| Compound | Symmetry | Theory | Result |
|---|---|---|---|
| tetragonal Zr$_2$TaAl | P4/mmm, no. 123 | DFT (r2SCAN) | unscreened free-carrier plasma energy ħω_p 4.40 eV; smallest principal Drude plasma energy ħω_p 2.89 eV; energy of the lowest-lying plasmon 17.37 eV; opaque-surface solar absorptance α$_{sol}$ 43 %; VLT (10 nm film) 22 %; width of the hyperbolic region 0.00 eV |
| orthorhombic CrFeAlB$_2$ | Amm2, no. 38 | DFT (r2SCAN) | mean atomic volume 9.2 Å^3/atom |
| orthorhombic UNi$_2$SiC | Cmcm, no. 63 | DFT (r2SCAN) | nearest-neighbour Ni–C distance 1.93 Å; nearest-neighbour Ni–Si distance 2.30 Å; nearest-neighbour U–C distance 2.47 Å |
| Ca2YNpO6 | R3 | DFT (r2SCAN) | local magnetic moment on Np 1.83 Bohr magnetons |
| orthorhombic ZnFeRhO$_4$ | Imma, no. 74 | r²SCAN+U | m$_h$* along c 2.4 m0; effective mass of holes in the a direction 2.5 m0; b-axis hole mass m$_h$,b 3.4 m0 |
| Ba6MgAg5 | Cmmm | DFT (r2SCAN) | Bader volume averaged over Ba sites 31.3 Å3; Bader volume averaged over Mg sites 36.0 Å3; Bader volume averaged over Ag sites 39.6 Å3 |
| triclinic BaSi$_7$P$_{10}$ | P1, no. 1 | DFT (r2SCAN) | nearest-neighbour Si–P distance 2.19 Å; nearest-neighbour Ba–P distance 3.43 Å |
| YPt2In2 | P4/nmm | DFT (r2SCAN) | wavelength of the reflectance dip 420 nm; R at the reflectance dip 39 % |